Task: estimate the PBEsol+DMFT result for tetragonal NiAgIn₄ in P4/mmm, No. 123.
Answer: calculated E_gap 0.00 eV

Task: estimate the r²SCAN result for cubic LiNbPtCd in F4̄3m, No. 216.
Answer: calculated E_gap 0.74 eV